DFT results

With EAM (force field), we obtain for a (11-20)-oriented rhombohedral Ni2CuAl2 surface (R3m, no. 160) (8.0 Å film) an E_surf of 1.47 J/m2.